Computed values

GaNiLa<sub>2</sub>O<sub>6</sub> (C2/m) (spins ferromagnetic) was studied in hybrid DFT (HSE06), where its computed energy gap equals 1.45 eV.

GeSi<sub>3</sub>C<sub>3</sub>Sn (P3m1) (-3% uniaxial strain along [0001]) was studied in DFT (PBEsol), where its computed energy gap equals 0.00 eV.

TaZrHfS<sub>6</sub> (P3m1) (at 2 GPa) was studied in DFT (PBEsol), where its computed energy gap equals 0.00 eV.

Within hybrid DFT (HSE06), VB4 (Immm) is found to have a computed energy gap of 0.00 eV.

Al<sub>2</sub>NiCo (Pmma) was studied in DFT (PBEsol), where its computed energy gap equals 0.00 eV.

Co<sub>7</sub>Rh (P-6m2) (+1.2% biaxial strain in the (11-20) plane) was studied in hybrid DFT (HSE06), where its computed energy gap equals 0.00 eV.

Within HSE06+D3(BJ), C<sub>16</sub>H<sub>11</sub>ClO (P1) (+1% biaxial strain in the (001) plane) is found to have a computed energy gap of 3.07 eV.

In<sub>4</sub>AgCo<sub>2</sub>Ti<sub>4</sub> (P2/m) (+1.2% biaxial strain in the (001) plane) was studied in DFT (r2SCAN), where its computed energy gap equals 0.00 eV.

CdPbMg2O4 (Pmm2) was studied in rev-vdW-DF2, where its computed energy gap equals 1.27 eV.

Within hybrid DFT (HSE06), Ga<sub>3</sub>AgZr<sub>2</sub> (R-3m) is found to have a computed energy gap of 0.00 eV.

MoMg<sub>2</sub>Se<sub>5</sub> (Cmcm) (at 15 GPa) was studied in DFT (PBEsol), where its computed energy gap equals 0.00 eV.

Within DFT-LDA, LaInOSe2 (Aem2) is found to have a computed energy gap of 0.79 eV.

AlFe<sub>3</sub>Nb<sub>2</sub> (P4/mmm) was studied in PBEsol+DMFT, where its computed energy gap equals 0.00 eV.

HgS (P3m1) was studied in B3PW91, where its computed energy gap equals 0.43 eV. In the lab, HgS (phase not stated) shows a band gap of 2.0 eV (pigment vermilion).

Cu<sub>4</sub>Pd (P4<sub>2</sub>/m) (-1.2% biaxial strain in the (001) plane) was studied in v2-sregTM, where its computed energy gap equals 0.00 eV.

Within r2SCAN-L, In<sub>6</sub>N<sub>3</sub>PAs<sub>2</sub> (P3m1) (P3m1 order with 33% unlike pairs) is found to have a computed energy gap of 0.00 eV.